rVV10 run on C11H20N2Te3 [P1] finished: volume = 12 Å³ per atom
optB86b-vdW run on D019 Ti3In [P63/mmc] finished: reflectance at 589 nm = 53.70 %, refractive index at 589 nm = 3.370, extinction coefficient at 589 nm = 3.165, refractive index at 193 nm = 1.502, extinction coefficient at 193 nm = 2.425
r²SCAN run on Hf2TiGe [Cmcm] finished: density = 10.73 g/cm³, mean distance to the nearest neighbour = 2.864 Å, lattice constant a = 6.137 Å, lattice constant b = 10.05 Å, lattice constant c = 4.789 Å, mean distance from the Hf site to its 12 nearest neighbours = 2.979 Å
HSE12 run on monoclinic nickel diselenide [No. 12] finished: calculated band gap = 0.0 eV
HSE run on rhombohedral HgMoF6 [No. 166] (remark: doubtful: it includes the strain energy of another functional's geometry) finished: formation energy = -2.1 eV per atom
HSE run on cubic WCo7 [No. 225], -1% biaxial strain in the (001) plane finished: density of states within about 0.2 eV of the Fermi level = 0.447 states/eV per atom, spin polarisation near the Fermi level = 46.66 %, largest spin moment on one atom = 1.910 μB
PET-OMat-S (machine-learned potential) run on tetragonal Hf4MoIr3 [No. 139] finished: bulk modulus = 198 GPa
MACE-MPA-0 (machine-learned potential) run on tetragonal VNi6Si [No. 123] finished: formation energy = -0.3 eV per atom
GGA-PBEsol run on 2H-strontium nickelate, +1.5% uniaxial strain along [1-100] (remark: doubtful) finished: electron effective mass = 1.26 electron masses
GGA-PBEsol run on cubic LuLa3O [No. 221] finished: bulk modulus = 60 GPa
r²SCAN run on CuAlSnSe4 [I-4] finished: formation energy = -0.6 eV per atom
SevenNet-l3i5 (machine-learned potential) run on Rh2Pd2SbAs [P4mm] finished: volume = 17 Å³ per atom